Calculated properties

Task: estimate the DFT-HSE06 result for monoclinic FeVS$_{2}$ (C2/c, no. 15).
Answer: average altermagnetic spin splitting (HSE06) 0.044 eV

Task: estimate the DFT-r2SCAN result for monoclinic Mg$_{2}$B$_{5}$ (C2/m, no. 12).
Answer: crystal density 2.41 g/cm3, cohesive energy per atom 4.93 eV/atom and density of states at the Fermi level 0.248 per eV per atom

Q: What does r²SCAN+rVV10 give for orthorhombic Rb$_{2}$Mg$_{3}$GeP$_{4}$ (C222, no. 21)?
A: The incompressibility is 30 GPa.

Q: What does DFT-r2SCAN give for tetragonal Ti$_{2}$GaSi (P4/mmm, no. 123)?
A: The volume per atom is 14.9 Å^3/atom.

Task: estimate the DFT-r2SCAN result for hexagonal Nb$_{2}$Fe$_{3}$Si (P6$_{3}$/mmc, no. 194).
Answer: elastic shear modulus 109 GPa and Young's modulus 272 GPa

Task: estimate the r²SCAN+rVV10 result for rhombohedral InSbSe$_{3}$ (R3m, no. 160).
Answer: magnetic moment per atom 0.00 μB/atom

Q: What does DFT-HSE06 give for hexagonal HgW$_{3}$O$_{9}$ (P6$_{3}$cm, no. 185)?
A: The calculated smallest direct band-gap energy E$_{g}$,dir is 0.95 eV, the calculated fundamental gap including spin–orbit effects is 0.76 eV and the crystal density is 8.15 g/cm3.

Task: estimate the DFT-r2SCAN result for trigonal Cu$_{2}$ZnO$_{2}$ (P$\bar{3}$m1, no. 164).
Answer: volume per atom 10.2 Å^3/atom

Q: What does DFT-r2SCAN give for cubic LiTa$_{12}$O$_{12}$ (Im$\bar{3}$m, no. 229)?
A: The critical shear strain γ$_{c}$ at peak stress is 28 % and the theoretical shear strength of the (001) planes in the a direction is 30.6 GPa.

Task: estimate the DFT-r2SCAN result for monoclinic Ga$_{8}$C (P2$_{1}$, no. 4).
Answer: crystal density 5.60 g/cm3, E$_{compound}$ − E$_{competing}$ phases 45 meV per atom, cohesive energy per atom 3.32 eV/atom and density of states at the Fermi level 0.18 per eV per atom

Q: What does DFT-PBEsol give for tetragonal Co$_{3}$Al$_{2}$ (I4/mmm, no. 139)?
A: The crystal density is 6.82 g/cm3, the E$_{compound}$ − E$_{competing}$ phases is 81 meV per atom and the density of states at the Fermi level is 0.78 per eV per atom.

Task: estimate the DFT-r2SCAN result for a (1 1 $\bar{1}$)-oriented monoclinic BiAuO$_{2}$ surface (C2/m, no. 12).
Answer: surface energy 0.37 J/m2